Simulation summary

Bi1 Zr1 in Cmcm / vdW-DF3-opt2 / density 9.97 g/cm³ / energy above competing phases 5 meV/atom / states at Fermi level 0.66 per eV per atom
La1 Nb1 Si3 in P6₃/mmc / r2SCAN / density 5.37 g/cm³ / energy above competing phases 5 meV/atom / cohesive energy 5.55 eV/atom / states at Fermi level 0.51 per eV per atom
In2TeSe in P-6m2 / r2SCAN / density 5.33 g/cm³ / energy above competing phases 20 meV/atom / cohesive energy 2.96 eV/atom
Pd4 Sn3 Sr2 in P6̄2m / r2SCAN / density 7.69 g/cm³ / energy above competing phases 51 meV/atom / cohesive energy 4.00 eV/atom / states at Fermi level 0.54 per eV per atom
C4 Nb4 Sc1 in C2/m / r2SCAN / density 6.84 g/cm³ / energy above competing phases 22 meV/atom / cohesive energy 7.41 eV/atom / states at Fermi level 0.29 per eV per atom
Ga1 Li1 Zn3 in Cmcm / r2SCAN / density 6.02 g/cm³ / energy above competing phases 51 meV/atom / cohesive energy 1.89 eV/atom / states at Fermi level 0.18 per eV per atom
Au2(SeO3)2(SeO4) in Cmc21 / r²SCAN+rVV10 / density 6.03 g/cm³ / energy above competing phases 8 meV/atom / cohesive energy 3.48 eV/atom
Sc3Hf5N8 in R-3m / r2SCAN / density 10.31 g/cm³ / energy above competing phases 1 meV/atom / cohesive energy 7.24 eV/atom / states at Fermi level 0.23 per eV per atom
Cd1 Cu2 S2 Si1 Te2 in C2 / r²SCAN+rVV10 / density 5.32 g/cm³ / energy above competing phases 52 meV/atom / cohesive energy 3.58 eV/atom
In4 Se3 in Pnnm / r²SCAN+rVV10 / density 5.95 g/cm³ / energy above competing phases 8 meV/atom / cohesive energy 3.21 eV/atom
Ag2HgSnTeS3 in Cm / r²SCAN+rVV10 / density 6.05 g/cm³ / energy above competing phases 49 meV/atom / cohesive energy 3.03 eV/atom
MgHg2CdTe4 in I-42m / r²SCAN+rVV10 / density 6.34 g/cm³ / energy above competing phases 11 meV/atom / cohesive energy 2.29 eV/atom
Sr5Sn3 in P63/mcm / r2SCAN / density 4.25 g/cm³ / energy above competing phases 76 meV/atom / cohesive energy 3.03 eV/atom / states at Fermi level 0.66 per eV per atom
CoGeS in P21/c / r2SCAN / density 6.34 g/cm³ / energy above competing phases 24 meV/atom / cohesive energy 4.19 eV/atom
B1 K3 P2 in C2/c / r2SCAN / density 1.82 g/cm³ / energy above competing phases -103 meV/atom / cohesive energy 3.14 eV/atom; vs measured: B1 K3 P2 (monoclinic): density 1.802 g/cm³ (single crystal, X-ray density)
Dy4S3 in R-3m / r²SCAN+rVV10 / density 7.78 g/cm³ / energy above competing phases 20 meV/atom / states at Fermi level 0.33 per eV per atom
Au1 Nb2 Ta1 in Cmmm / r2SCAN / density 13.21 g/cm³ / energy above competing phases 17 meV/atom / cohesive energy 6.18 eV/atom / states at Fermi level 0.66 per eV per atom
Cr2 La1 O8 Y1 in I4̄m2 / r²SCAN+U / density 4.52 g/cm³ / energy above competing phases 24 meV/atom
Mg2 Pt1 in I4/mcm / r2SCAN / density 7.20 g/cm³ / energy above competing phases -8 meV/atom / cohesive energy 3.77 eV/atom / states at Fermi level 0.23 per eV per atom
Si1 Ta1 Ti1 in Fddd / r2SCAN / density 9.02 g/cm³ / energy above competing phases -2 meV/atom / cohesive energy 6.45 eV/atom / states at Fermi level 0.66 per eV per atom
monoclinic Gd2O3 in C2/m / r2SCAN / density 8.33 g/cm³ / energy above competing phases 21 meV/atom / cohesive energy 7.01 eV/atom; vs measured: density 8.298 g/cm³ (monoclinic)
Ni6AlSi in P4/mmm / r2SCAN / density 7.93 g/cm³ / energy above competing phases -1 meV/atom / cohesive energy 4.94 eV/atom / states at Fermi level 0.65 per eV per atom
Ba1 Hf1 S3 in P6₃/mmc / r²SCAN+rVV10 / density 5.48 g/cm³ / cohesive energy 5.73 eV/atom
As2 Hg1 O8 Ti1 in C2/m / r2SCAN / density 5.05 g/cm³ / energy above competing phases 0 meV/atom / cohesive energy 4.49 eV/atom